DFT results

- reaction H2* + Br* → HBr* + H* on Al-terminated D023-ZrAl3(110): r2SCAN+rVV10//rev-vdW-DF2 (remark: the same calculation in rev-vdW-DF2 missed its lab check; the saddle has no imaginary mode on a rigid slab) activation energy E_a (reference: reactants adsorbed separately) 1.61 eV
- amorphous In-Ga-Zn-O (In:Ga:Zn = 1:2:1), Ga atom (bonded to 4 O at 1.82 to 1.86 Å), quenched, defect-free, sample ID 8: r2SCAN (remark: such values missed their lab check; a learned potential made the glass) ⁷¹Ga C_Q 9.5 MHz, quadrupolar asymmetry parameter η_Q 0.70
- monoclinic ZrO₂, Nb_{Zr}–Ge_{Zr}, in the q = -1 charge state: r2SCAN (remark: such values missed their lab check) initial-state O 1s core-level binding energy shift relative to the pristine crystal for an atom 3.0 Å from the defect center (higher value of 2 inequivalent site types at that distance) -0.09 eV, initial-state O 1s core-level shift ΔE_B with respect to the perfect crystal for the atom at 3.1 Å from the defect centre 0.49 eV, initial-state O 1s core-level shift ΔE_B with respect to the perfect crystal for the atom at 3.3 Å from the defect centre -0.65 eV, initial-state O 1s core-level shift ΔE_B with respect to the perfect crystal for the atom at 3.8 Å from the defect centre 0.15 eV, initial-state O 1s ΔBE referenced to the defect-free host (1 atom, distance to defect center 3.9 Å, algebraic minimum over 2 nonequivalent sites at that distance) -0.17 eV, initial-state O 1s core-level binding energy shift relative to the pristine crystal for an atom 3.9 Å from the defect center (higher value of 2 inequivalent site types at that distance) 0.23 eV
- Ru(cyclo[C(CH2CH2)CHCHCHCH])(EtCp) adsorbed on Al/Ru-terminated RuAl(110): rev-vdW-DF2 (remark: an adsorbate's ring lies on the surface, and has nearly left its metal) shortest bond from adsorbate Ru to surface Ru 2.45 angstrom, shortest adsorbate-to-substrate Ru–Al bond distance 2.61 angstrom, shortest adsorbate-to-substrate C–Ru bond distance 2.13 angstrom, shortest adsorbate-to-substrate H–Ru bond distance 1.77 angstrom, shortest adsorbate-to-substrate C–Al bond distance 2.38 angstrom, longest ruthenium-carbon bond length in the adsorbate 2.32 angstrom
- monoclinic HfO₂(1̄11) hydroxylated to 2.3 bridged and 2.3 terminal OH groups/nm², C atom (bonded to H and 2 C; one of 5 alike) of intact adsorbed benzaldehyde, adsorbed at a surface density of 0.76 × 10¹⁴ per cm²: HSE06 ΔSCF on r2SCAN+rVV10 geometries (remark: not checked against measurements) core-level C 1s binding-energy shift (relative to C bonded to H and 2 C in gaseous benzaldehyde, a mean over 5 such atoms) -0.04 eV
- Ni₃Si (Pm3̄m, no. 221), L1_2 phase, under uniaxial tensile stress along [111]: r2SCAN min. phonon freq. (5% tensile strain, small-supercell q-points, excl. Γ acoustic modes, imaginary if < 0) 1.23 THz, min. phonon freq. (7.5% tensile strain, small-supercell q-points, excl. Γ acoustic modes, imaginary if < 0) 0.39 THz
- amorphous In-Zn-O with In:Zn = 5:1, O atom (of a hydroxyl; neighbours Zn at 1.98 Å (which has 4 O), Zn at 2.12 Å (5 O), In at 2.21 Å (6 O); H at 1.026 Å; 1.03 Å from the defect) at interstitial H (charge +1; as a hydroxyl; nearest metals Zn at 2.5 Å, Zn at 2.5 Å, In at 2.7 Å, In at 2.7 Å and In at 2.8 Å): r2SCAN (remark: not checked against measurements; a learned potential made the glass; without the cell's charged background, about 0.2 eV higher per unit of positive charge; with the core hole its sign may differ) O 1s binding energy shift in the initial-state approximation, relative to the O mean in the pristine film 0.59 eV, O 1s BE shift (initial state only, same atom, defective minus pristine) 0.83 eV
- amorphous In-Ga-Zn-O (In:Ga:Zn = 2:1:1), Ga atom (bonded to 4 O; 3.62 Å from the defect) at an O vacancy holding one H (charge -1; as H on metal; the missing O was bonded to 1 In, 1 Ga and 1 Zn; nearest metals Zn at 1.5 Å, Ga at 1.8 Å, In at 2.0 Å, Ga at 2.7 Å and Zn at 3.5 Å): HSE06 on r2SCAN geometries (remark: such values missed their lab check; a learned potential made the glass; the structure isn't a minimum in HSE06; it may ionize in a larger cell; metals trap two of the electrons, and in HSE06 such forms are almost never as stable as charge +1) ⁷¹Ga C_Q 20.6 MHz